Simulation summary

r2SCAN run on tetragonal magnesium aluminum oxide (MgAl₂O₄) (I4̄2m) finished: net magnetization = 0.00 μB per atom
r2SCAN run on tetragonal Cd₂SnGeP₄ (I4̄) finished: cell volume per atom = 24.0 Å3/atom
r2SCAN+rVV10 run on monoclinic nickel titanium telluride (NiTiTe₄) (P2₁/m) finished: volumetric mass density = 6.67 g/cc, decomposition energy (negative if stable) = 44 meV/atom, cohesive energy = 3.80 eV/atom, electronic density of states at the Fermi level N(E_F) = 0.38 per eV per atom
r2SCAN run on AlTiN (R3m) (remark: the magnetic order is undecided) finished: maximum local magnetic moment = 0.15 Bohr magnetons, magnetisation μ_0M = 0.05 T, absolute DOS spin polarization at E_F = 10 %, energy of the lowest non-ferromagnetic order relative to the ferromagnetic state = -1 meV per magnetic atom
r2SCAN+rVV10 run on In2TeSe5 (P1) finished: E_form = -0.40 eV/atom
r2SCAN run on trigonal gold molybdenum nitride (AuMoN) (P3̄1m) finished: E_form = -0.26 eV/atom
r2SCAN run on monoclinic scandium rhodium oxide (ScRh₃O₆) (Pc) finished: volumetric mass density = 7.21 g/cc, decomposition energy (negative if stable) = 19 meV/atom, cohesive energy = 5.35 eV/atom, electronic density of states at the Fermi level N(E_F) = 0.04 per eV per atom
r2SCAN run on B44C3 (P1) finished: E_form = 0.01 eV/atom